interstitial H in the near-interface region of the Al2O3/GaN(0001) system, 5.1 Å into GaN from interface 2, N face (000-1) of GaN against Al2O3, bonded to 1 N at charge +1 and to 3 Ga at charge -1
functional: TASK
remark: one site in one model; the same calculation in HSE06 missed its lab check
(+1/-1) charge transition level above the VBM of GaN: 2.42 eV